Calculated properties

Ti5SiSb3 (P63/mcm) | r2SCAN | unscreened Drude plasma frequency ħω_p: 2.17 eV | lowest bare plasma energy over all polarisations: 1.92 eV | lowest-energy plasmon: 18.04 eV | solar-weighted absorptance of an optically thick sample: 45 % | luminous transmittance T_lum for a 10 nm thin film: 28 % | spectral width of the hyperbolic regime: 0.00 eV